formula & case & theory & remark & root-mean-square width of the entire electron spin resonance spectrum arising from indium, gallium and hydrogen hyperfine interactions [mT] & root-mean-square width of the entire electron spin resonance spectrum arising from indium, gallium and hydrogen hyperfine interactions (neglecting the nucleus that broadens it most) [mT] & PR_spin (fraction of cell, ≈170 atoms) \\
\hline
a-InGaZnO4 (low density, 5.53 g/cc) & O vacancy with one H 2.4 Å away (charge 0; as H on metal; the missing O was bonded to 2 In and 1 Zn; the metals nearest to the vacant site are In at 1.9 Å, In at 2.3 Å, Zn at 2.4 Å, In at 3.2 Å and Zn at 3.3 Å) & r2SCAN & not checked against measurements; a learned potential made the glass; this form is never the stable one in HSE06 & 483.6 & 22.8 & 0.029 \\